Simulation summary

Fm-3m Pd(100) on P-3m1 La2O2S(01-11) by r2SCAN+rVV10 (remark: this method failed a lab check: work of separation) => work of separation 1.52 J/m²